{"formula": "Na2VHO2", "sg": "C2/m, no. 12", "xc": "r²SCAN+U", "magnetic moment per atom [μB/atom]": 0.00}
{"formula": "Mg2HgTe3", "sg": "P3_1, no. 144", "xc": "r²SCAN", "magnetic moment per atom [μB/atom]": 0.00}
{"formula": "MgPtS3", "sg": "R-3, no. 148", "xc": "r²SCAN+rVV10", "magnetic moment per atom [μB/atom]": 0.00}
{"formula": "KBaBi", "sg": "P6_3/mmc, no. 194", "xc": "r²SCAN", "magnetic moment per atom [μB/atom]": 0.00}
{"formula": "YRhSi2", "sg": "Cmcm, no. 63", "xc": "r²SCAN+rVV10", "magnetic moment per atom [μB/atom]": 0.00}
{"formula": "CoRhAl6", "sg": "P-6m2, no. 187", "xc": "r²SCAN", "magnetic moment per atom [μB/atom]": 0.00}
{"formula": "LiSrAl2", "sg": "Cmcm", "xc": "r²SCAN+rVV10", "magnetic moment per atom [μB/atom]": 0.00}
{"formula": "Sc3TiN4", "sg": "Pm-3m, no. 221", "xc": "r²SCAN", "magnetic moment per atom [μB/atom]": 0.00}
{"formula": "Ti3Pd5", "sg": "P4/mmm, no. 123", "xc": "r²SCAN", "magnetic moment per atom [μB/atom]": 0.00}
{"formula": "SiOS", "sg": "P2_12_12_1, no. 19", "xc": "r²SCAN+D4", "magnetic moment per atom [μB/atom]": 0.00}
{"formula": "YAsS", "sg": "Pnma, no. 62", "xc": "r²SCAN", "magnetic moment per atom [μB/atom]": 0.00}
{"formula": "DySi3O", "sg": "R-3m, no. 166", "xc": "r²SCAN+rVV10", "remark": "4f moments left out", "magnetic moment per atom [μB/atom]": 0.00}
{"formula": "Ti2GeO6", "sg": "P42/mnm", "xc": "r²SCAN", "magnetic moment per atom [μB/atom]": 0.00}
{"formula": "Na2InGaSn4", "sg": "I-42d", "xc": "r²SCAN", "magnetic moment per atom [μB/atom]": 0.00}
{"formula": "Ti2V2W2Zn", "sg": "I4/mmm, no. 139", "xc": "r²SCAN", "magnetic moment per atom [μB/atom]": 0.00}
{"formula": "Rb3CuO2F2", "sg": "Immm, no. 71", "xc": "HSEsol", "magnetic moment per atom [μB/atom]": 0.00}
{"formula": "In7AlSb8", "sg": "F-43m, no. 216", "xc": "r²SCAN+rVV10", "magnetic moment per atom [μB/atom]": 0.00}
{"formula": "Rb6PtGe2S8", "sg": "P-1, no. 2", "xc": "rev-vdW-DF2", "magnetic moment per atom [μB/atom]": 0.00}
{"formula": "BaSrC4", "sg": "Cmmm, no. 65", "xc": "r²SCAN", "magnetic moment per atom [μB/atom]": 0.00}
{"formula": "InNb3Te2I6", "sg": "P3m1, no. 156", "xc": "r²SCAN+rVV10", "magnetic moment per atom [μB/atom]": 0.00}
{"formula": "indium monotelluride", "sg": "Pnnm, no. 58", "xc": "r²SCAN", "magnetic moment per atom [μB/atom]": 0.00}
{"formula": "GaAlN2", "sg": "P3m1, no. 156", "xc": "HSE", "magnetic moment per atom [μB/atom]": 0.00}
{"formula": "LiGeAsO5", "sg": "P-1, no. 2", "xc": "r²SCAN", "magnetic moment per atom [μB/atom]": 0.00}
{"formula": "La2IrSi3", "sg": "P6/mmm, no. 191", "xc": "r²SCAN", "magnetic moment per atom [μB/atom]": 0.00}